Calculated properties

one HCl molecule on free-standing monolayer H-phase MoS$_2$ with a seven-atom vacancy of one Mo and its six S neighbours, at the physisorption minimum; r2SCAN+rVV10 (remark: the molecule can also react with the sheet); COM–sheet midplane separation 3.24 Å; lateral distance of the center of mass from the defect center 0.19 Å; angle between the line from the molecule's Cl to its H and the normal that points away from the sheet 99 degrees; molecular Bader charge -0.03 e; smallest separation between hydrogen in the molecule and sulfur in the sheet 2.53 Å; Cl–H internuclear separation within the guest molecule 1.285 Å
adsorbed atomic Cl on Si-terminated, (112)-oriented tetragonal WSi$_2$ predosed with O to a coverage of 12.9 × 10¹⁴ atoms/cm², A = 1.24 nm²; r2SCAN+rVV10//rev-vdW-DF2 (remark: the same calculation in rev-vdW-DF2 missed its lab check on clean surfaces; the surface itself rearranges; may include a further rebuilding of the surface); surface binding energy of the adsorbate, E$_b$ (negative if bound) -3.83 eV; change in E$_{ads}$ with respect to the pristine surface (positive = less strongly bound) 0.10 eV